First-principles data

We ran PBEsol (partly with r2SCAN force constants) + T-matrix and Boltzmann transport on a substitutional As dopant (AsSi) in Si (charge state +1, free-carrier scattering neglected, defect concentration 1 × 10²⁰ cm⁻³) (remark: the same calculation in r2SCAN missed its lab check on dopants that give free carriers) and found that its lattice thermal conductivity at room temperature with a boundary scattering length of 20 nm is 12.7 W/(m K), its lattice thermal conductivity at room temperature with a boundary scattering length of 100 nm is 25.3 W/(m K) and its lattice thermal conductivity at room temperature with a boundary scattering length of 1000 nm is 43.2 W/(m K).

We ran HSE06 (partly with r2SCAN force constants) + T-matrix and Boltzmann transport on a Li substitutional on C (LiC) in 3C-SiC (F-43m, cubic) (1E20 defects/cm3 of charge +3, Li shifted off its lattice site (interstitial-like, adjacent vacancy), phonon scattering by carriers not included) (remark: the same calculation in r2SCAN missed its lab check on dopants that give free carriers; the defect's scattering is probably a little low; may not be converged in the phonon mesh; from a small supercell, whose images affect the defect strongly) and found that its lattice thermal conductivity at room temperature with a boundary scattering length of 20 nm is 28.3 W/(m K), its lattice thermal conductivity at room temperature with a boundary scattering length of 100 nm is 57.3 W/(m K) and its lattice thermal conductivity at room temperature with a boundary scattering length of 1000 nm is 93.6 W/(m K).

We ran r2SCAN + T-matrix and Boltzmann transport on a substitutional F dopant (FC) in cubic diamond (C) (charge state q = 0, spin S = 1/2) (remark: this method missed its lab check; leaves out scattering by the defect's spin or reorientation) and found that its kL (300 K, defect conc. 1e17 cm⁻³) is 2320 W/(m K), its phonon thermal conductivity at room temperature and a defect density of 1 × 10¹⁸ cm⁻³ is 2190 W/(m K), its kL (300 K, defect conc. 1e19 cm⁻³) is 1550 W/(m K), its κL at room temperature with 1 × 10²⁰ defects/cm³ is 649 W/(m K) and its κ_lat(300 K) at a defect concentration of 1×10²¹ cm⁻³ is 236 W/(m K).

We ran HSE06 (partly with r2SCAN force constants) + T-matrix and Boltzmann transport on interstitial Zn in zinc-blende GaAs (F-43m) (charge +2, no free-carrier scattering) (remark: the same calculation in r2SCAN missed its lab check on dopants that give free carriers; the defect's scattering is probably a little low) and found that its kL (300 K, defect conc. 1e17 cm⁻³) is 46.1 W/(m K), its phonon thermal conductivity at room temperature and a defect density of 1 × 10¹⁸ cm⁻³ is 45.6 W/(m K), its kL (300 K, defect conc. 1e19 cm⁻³) is 41.2 W/(m K), its κL at room temperature with 1 × 10²⁰ defects/cm³ is 26.2 W/(m K) and its κ_lat(300 K) at a defect concentration of 1×10²¹ cm⁻³ is 11.3 W/(m K).

We ran HSE06 (partly with r2SCAN force constants) + Boltzmann transport (3- and 4-phonon scattering) on MgO (remark: not checked against measurements) and found that its phonon thermal conductivity of the isotopically pure crystal at room temperature is 62.1 W/(m K).

When a Cu atom occupying a B lattice site in c-boron nitride (defect charge -2, carrier-phonon scattering not included) is calculated with HSE06 (partly with r2SCAN force constants) + T-matrix and Boltzmann transport (remark: the same calculation in r2SCAN missed its lab check on dopants that give free carriers; the defect's scattering is probably a little low; from a small supercell, whose images affect the defect strongly), the kL (300 K, defect conc. 1e17 cm⁻³) is 900 W/(m K), the phonon thermal conductivity at room temperature and a defect density of 1 × 10¹⁸ cm⁻³ is 867 W/(m K), the kL (300 K, defect conc. 1e19 cm⁻³) is 719 W/(m K), the κL at room temperature with 1 × 10²⁰ defects/cm³ is 359 W/(m K) and the κ_lat(300 K) at a defect concentration of 1×10²¹ cm⁻³ is 109 W/(m K).

We ran PBEsol (partly with r2SCAN force constants) + T-matrix and Boltzmann transport on a Ga substitutional on Si (GaSi) in zinc-blende Ge0.5Si0.5 (ordered host, defect in charge state -1, excluding free-carrier scattering) (remark: the same calculation in r2SCAN missed its lab check on dopants that give free carriers; the real, disordered material conducts heat much less well) and found that its kL (300 K, defect conc. 1e17 cm⁻³) is 109 W/(m K), its phonon thermal conductivity at room temperature and a defect density of 1 × 10¹⁸ cm⁻³ is 107 W/(m K), its kL (300 K, defect conc. 1e19 cm⁻³) is 97.2 W/(m K), its κL at room temperature with 1 × 10²⁰ defects/cm³ is 64.4 W/(m K) and its κ_lat(300 K) at a defect concentration of 1×10²¹ cm⁻³ is 30.3 W/(m K).

We ran PBEsol (partly with r2SCAN force constants) + T-matrix and Boltzmann transport on Li on Ga's site in wurtzite GaN (P63mc) (charge -2, no free-carrier scattering, 1e20 defects/cm³, averaged over directions) (remark: the same calculation in r2SCAN missed its lab check on dopants that give free carriers) and found that its lattice thermal conductivity κL at room temperature in the mass-only approximation for defect scattering is 155 W/(m K).

We ran PBEsol (partly with r2SCAN force constants) + T-matrix and Boltzmann transport on Zn on Al's site in wurtzite AlN (P63mc) (charge -1, no free-carrier scattering, 1e20 defects/cm³, averaged over directions) (remark: the same calculation in r2SCAN missed its lab check on dopants that give free carriers) and found that its lattice thermal conductivity κL at room temperature in the mass-only approximation for defect scattering is 185 W/(m K).

We ran r2SCAN + T-matrix and Boltzmann transport on a B substitutional on Ga (BGa) in GaSb (charge q = 0, n_def = 1×10²⁰ cm⁻³) (remark: this method missed its lab check) and found that its lattice thermal conductivity κL at room temperature in the mass-only approximation for defect scattering is 31.3 W/(m K) and its lattice thermal conductivity at room temperature with defect scattering from force-constant changes only is 28.0 W/(m K).

When a Mn substitutional on In (MnIn) in InP (q = -1, S = 5/2, without phonon–carrier scattering, n_def = 1×10²⁰ cm⁻³) is calculated with HSE06 (partly with r2SCAN force constants) + T-matrix and Boltzmann transport (remark: the same calculation in r2SCAN missed its lab check on dopants that give free carriers; the defect's scattering is probably a little low; leaves out scattering by the defect's spin or reorientation; the change in the bonds probably reaches beyond the atoms calculated), the lattice thermal conductivity at room temperature with a boundary scattering length of 20 nm is 4.30 W/(m K), the lattice thermal conductivity at room temperature with a boundary scattering length of 100 nm is 10.5 W/(m K) and the lattice thermal conductivity at room temperature with a boundary scattering length of 1000 nm is 23.8 W/(m K).

We ran PBEsol (partly with r2SCAN force constants) + T-matrix and Boltzmann transport on a Sb substitutional on In (SbIn) in bixbyite In2O3 (Ia-3, cubic) (In position of site symmetry S6, defect charge +2, defect density 1E20/cm³, electron-phonon scattering not included) (remark: the same calculation in r2SCAN missed its lab check on dopants that give free carriers) and found that its lattice thermal conductivity κL at room temperature in the mass-only approximation for defect scattering is 12.8 W/(m K).